DFT results

r2SCAN+rVV10 run on Cmcm SnSe(010) on F-43m NdPdBi(100) finished: work of separation per unit area = 0.87 J m-2, shortest interatomic distance across the interface = 2.57 Å, interface dipole Δ = -0.01 eV
r2SCAN+rVV10 run on tetragonal CuGaSe₂(110) covered by tetragonal ZnGeAs₂(110) finished: work of separation per unit interface area = 1.38 J m-2, shortest interatomic distance across the interface = 2.33 Å, interface dipole Δ = -0.01 eV
HSE06 run on SiC(111)B (F-43m)/cubic BP(111)A heterostructure, coincidence cell 3 (remark: not checked against measurements) finished: barrier height for holes going from SiC to BP = -2.04 eV, barrier height for electrons going from BP to SiC = -1.77 eV
HSE06 with spin–orbit coupling run on InAlN (12.5% In)/AlGaN (56.25% Al) interface on GaN(0001) finished: barrier height for electrons going from In₀.₁₂₅Al₀.₈₇₅N to Al₀.₅₆₂₅Ga₀.₄₃₇₅N = 0.006 eV, calculated band gap Eg of In₀.₁₂₅Al₀.₈₇₅N = 4.338 eV, calculated band gap Eg of Al₀.₅₆₂₅Ga₀.₄₃₇₅N = 4.217 eV
r2SCAN+rVV10 run on wolframite-type NiWO₄(120) covered by tetragonal NbPd₃(101) (remark: this method failed a lab check: work of separation) finished: work of separation per unit area = 2.29 J m-2
r2SCAN with HSE06 band edges run on Au3In on GaAs(001) (remark: this method failed its lab check) finished: electron injection barrier = 0.81 eV, hole injection barrier = 0.41 eV
r2SCAN with HSE06 band edges run on crystalline Zr₃AlC₄ gate on a-HfO₂, with 4.5 O/nm² at the interface (remark: a learned potential made the glass; doubtful) finished: hole injection barrier = 4.498 eV
r2SCAN with HSE06 band edges run on crystalline Hf₃TiC₄ gate on a-ZrO₂ (remark: a learned potential made the glass; doubtful) finished: hole injection barrier = 3.299 eV
r2SCAN+rVV10 run on cubic ZnSe(110) covered by orthorhombic perovskite YScO₃(001) finished: work of separation per unit area = 1.30 J m-2, shortest interatomic distance across the interface = 1.95 Å, interface dipole Δ = -0.79 eV
HSE06 run on sulfur impurity on the Si site at the C49 TiSi₂(131)/Si(111) interface, incorporated dose: 1.3x10^14 at/cm2 (remark: a lone dopant may differ; an idealized interface; the same calculation in r2SCAN failed its lab check) finished: energy on the substitutional site in the interior of Si relative to the main interface site = 2.02 eV, energy at the substitutional site in the third Si atomic layer relative to the main interface site = 0.97 eV, E(X_Si, first atomic layer of C49-TiSi₂) − E(X, main interface site) = 0.00 eV, energy cost of moving the impurity from the main interface site to a substitutional Si site in the bulk of C49-TiSi₂ = 1.81 eV
r2SCAN run on crystalline TiC gate on a-HfSiO₄, with 4.5 O/nm² at the interface (remark: a learned potential made the glass; this method failed its lab check) finished: effective metal work function = 4.170 eV
HSE06 run on tetragonal ZnSiAs₂(100)/chalcopyrite MgGeP₂(100) heterostructure, coincidence cell 2 (remark: not checked against measurements) finished: barrier height for holes going from ZnSiAs₂ to MgGeP₂ = 0.72 eV, barrier height for electrons going from MgGeP₂ to ZnSiAs₂ = 0.33 eV
r2SCAN+rVV10 run on trigonal B₂O₃(01-11) covered by cubic YSb(100) (remark: this method failed a lab check: work of separation) finished: work of separation per unit area = 0.56 J m-2
r2SCAN+rVV10 run on ML α-In₂Se₃ (tetrahedral In down) supported on ZrTe₂ finished: unrelaxed W_sep = 0.274 J m-2, interlayer distance = 3.251 Å, WF of the contact = 5.036 eV, vacuum level change (sheet-covered minus bare surface) = 1.332 eV
r2SCAN with HSE06 band edges run on Ti3Ir on amorphous SiO2 (remark: a learned potential made the glass; doubtful) finished: hole injection barrier = 5.543 eV
HSE06 run on Sb-doped NiSi(100)/Si(111) interface (Sb on Si site), incorporated dose: 1.3x10^14 at/cm2 (remark: the contact is strongly strained; the reference site may not be converged; an idealized interface; the same calculation in r2SCAN failed its lab check) finished: impurity energy at the interface relative to the Si interior = -0.76 eV, energy of segregation to the interface from within NiSi = -0.78 eV, transfer energy from bulk Si to bulk NiSi = 0.02 eV
r2SCAN+rVV10 with HSE06 band edges run on F-43m SiGe(110) on I41/amd TiO2(112) finished: barrier height for holes going from SiGe to TiO₂ = 3.31 eV, barrier height for electrons going from TiO₂ to SiGe = 0.72 eV
r2SCAN+rVV10 run on cubic AlP(110) covered by body-centered cubic Nb(110) (remark: this method failed a lab check: work of separation) finished: work of separation per unit area = 2.77 J m-2
r2SCAN+rVV10 run on face-centered cubic Rh(111) covered by α-Th(111) finished: work of separation per unit area = 4.98 J m-2, shortest interatomic distance across the interface = 2.47 Å, work function of Th minus that of Rh = -1.60 eV
r2SCAN+rVV10 with HSE06 band edges run on monolayer α-In2Se3 (tetrahedral In down) on Ti3C2Cl2 (remark: this method failed a lab check: a barrier's change between two contacts, against spectra) finished: electron injection barrier = 0.382 eV, hole injection barrier = 1.156 eV
r2SCAN+rVV10 run on anti-CdI2-type Ta₂C(0001) with a La(111) overlayer finished: interface separation energy = 2.89 J m-2, work of adhesion Wad (at most 2γ_metal) = 1.70 J m-2, contact angle = 0 degrees, interfacial distance = 2.81 Å
r2SCAN+rVV10 run on cubic PbS(100) covered by orthorhombic Ba₂PdF₆(100) finished: work of separation per unit area = 0.76 J m-2, shortest interatomic distance across the interface = 2.45 Å, interface dipole Δ = -0.12 eV
r2SCAN+rVV10 with HSE06 band edges run on film of trigonal Sc₂C(01-11) on orthorhombic AlGaN₂(010) [wurtzite (10-10)] (remark: this method failed a lab check: a barrier's change between two metals on one substrate) finished: electron injection barrier = 1.60 eV, hole injection barrier = 2.79 eV
r2SCAN run on c-BN(001)/Re₃B interface finished: γ_int = 4.65 J m-2